NbSi3C4 (space group Pm, No. 6), Ge substitutional on C (site 1 of 8), 1 in 16 by PET-OMat-S (machine-learned potential) → substitution energy E_sub 3.17 eV
VIrGa (space group P-62m), (10-10) surface, 18.6 Å film by DFT-r2SCAN (remark: doubtful: the cells may be in different spin or electronic states, so their differences needn't come from the stated change) → surface formation energy 2.52 J m-2
Mo2Co3Si4(010) slab (space group Imm2, No. 44), 17.3 Å film by SOGGA (remark: doubtful: it includes the strain energy of another functional's geometry) → surface formation energy 2.67 J m-2
SrCuFe2F8 (space group Cmmm, No. 65) by DFT-PBEsol → theoretical density 4.268 g/cm^3, avg. NN distance rNN 2.035 Å, a-axis lattice constant 7.074 Å, b lattice parameter 7.258 Å, lattice parameter c 6.288 Å, mean nearest-neighbour (NN) distance of iron for a coordination number of 6 2.031 Å
Rb2TiCl4Br2(101) slab (space group I4/mmm, No. 139), 11.7 Å film by DFT (LDA) → electron affinity (EA) 4.75 eV
Pd2PtSn2 (space group Cmc21) by DFT-PBEsol → formation enthalpy -0.52 eV atom⁻¹
BaBi2Al2O7 (space group R32) by DFT-r2SCAN → calculated largest energy gap near the Fermi level 3.862 eV, calculated E_LUMO − E_HOMO 3.862 eV
TiNiSi-type TiPtGe by DFT-PBEsol → lowest zone-centre optic mode frequency (negative when imaginary) 60.25 cm^-1